{"compound": "Mo3Si5C8", "space_group": "R3m", "system": "P substituting for Si (site 4 of 5), 5% P", "method": "r²SCAN", "cell length a [Å]": 3.090, "lattice constant c [Å]": 65.31, "mean dopant-site bond length (CN = 4) [Å]": 1.824, "relative change in mean atomic volume [%]": -0.347}
{"compound": "Mg4AuCu", "space_group": "I422", "system": "Mn substitutional on Cu (Mn_{Cu}), 1/4 substitution", "method": "r²SCAN", "cell length a [Å]": 6.527, "lattice constant c [Å]": 5.403, "mean dopant-site bond length (CN = 10) [Å]": 2.811, "relative change in mean atomic volume [%]": 1.734}
{"compound": "α-Ga2O3", "space_group": "R-3c", "system": "P substituting for O, 1 in 24", "method": "HSE06", "cell length a [Å]": 5.062, "lattice constant c [Å]": 13.60, "mean dopant-site bond length (CN = 4) [Å]": 2.258, "relative change in mean atomic volume [%]": 4.476}
{"compound": "NiWO4", "space_group": "P2/c", "system": "Hf substitutional on W (Hf_{W}), 1/4 substitution", "method": "r²SCAN", "remark": "not the ground state", "cell length a [Å]": 4.549, "length of lattice vector b [Å]": 5.568, "lattice constant c [Å]": 4.963, "mean dopant-site bond length (CN = 6) [Å]": 2.085, "relative change in mean atomic volume [%]": -1.167}
{"compound": "In4AlP4Sb", "space_group": "Imm2", "method": "HSE06", "cell length a [Å]": 4.199, "length of lattice vector b [Å]": 4.200, "lattice constant c [Å]": 29.67, "ρ [g/cm^3]": 4.645, "mean nearest-neighbor separation [Å]": 2.542, "shortest nearest-neighbor distance [Å]": 2.430}
{"compound": "Ba3Sr3As4P2", "space_group": "P-62m", "method": "r²SCAN", "cell length a [Å]": 8.408, "lattice constant c [Å]": 6.427}
{"compound": "Ru2NiCu", "space_group": "P2/m", "method": "r²SCAN", "cell length a [Å]": 4.487, "length of lattice vector b [Å]": 2.602, "lattice constant c [Å]": 4.534}
{"compound": "La2Pd3InGa4", "space_group": "C222", "system": "Pb substitutional on Ga (Pb_{Ga}) (site 1 of 3), 1/12 substitution", "method": "PBEsol", "cell length a [Å]": 6.138, "length of lattice vector b [Å]": 6.145, "lattice constant c [Å]": 10.73, "mean dopant-site bond length (CN = 4) [Å]": 2.696, "relative change in mean atomic volume [%]": 1.896}